KSnS4 (P21/c): theory against experiment

Band gap
- calculated, r2SCAN+rVV10: 1.69 eV
- calculated, HSE06 hybrid DFT: 2.31 eV
- measured: 2.16 eV (monoclinic)
- measured: 2.08 eV (monoclinic)

Density
- calculated, r2SCAN+rVV10: 2.97 g/cm³
- measured: 2.95 g/cm³ (monoclinic, X-ray)